First-principles data

Crystal  Case  Theory  Remark  Result
bare α-Al2O3(1-102)  ordered monolayer of the phosphonic acid C6H7O3P (R-PO(OH)2 → RPO3H* + H*, R = phenyl, H* on a surface anion), 4.11 molecules per nm², 2 per cell  r2SCAN+rVV10 on rev-vdW-DF2 geometries  not checked against measurements; protons moved, so the layer isn't quite the equation's product  reaction energy per molecule relative to the uncoated surface and gas-phase molecules (negative = favorable) -4.71 eV
bare monoclinic ZrO₂(-111) substrate  ordered monolayer of the carboxylic acid C12H22O2 (R-COOH → RCOO* + H*, R = undec-10-enyl, H* on a surface anion), 2-molecule cell, 4.51 molecules/nm²  optB88-vdW on rev-vdW-DF2 geometries  not checked against measurements  reaction energy per molecule relative to the uncoated surface and gas-phase molecules (negative = favorable) -3.16 eV
pristine (110) surface of rutile TiO₂  ordered monolayer of the carboxylic acid C11H5F17O2 (R-COOH → RCOO* + H*, R = 1H,1H,2H,2H-perfluorodecyl, H* on a surface anion), 2-molecule cell, 3.49 molecules/nm²  rev-vdW-DF2  not checked against measurements; sensitive to the slab's thickness; protons moved, so the layer isn't quite the equation's product  reaction energy per molecule relative to the uncoated surface and gas-phase molecules (negative = favorable) -2.20 eV; areal reaction energy ΔE/A (uncoated surface and gas as reference, ΔE < 0 favorable) -7.7 eV/nm²
bare tetragonal SrTiO3(001), TiO2-ended  ordered monolayer of the sulfonic acid C18H38O3S (R-SO3H → RSO3* + H*, R = octadecyl, H* on a surface anion), 2.2 molecules per nm², 2 per cell  BEEF-vdW on rev-vdW-DF2 geometries  not checked against measurements  reaction energy per molecule relative to the uncoated surface and gas-phase molecules (negative = favorable) -3.49 eV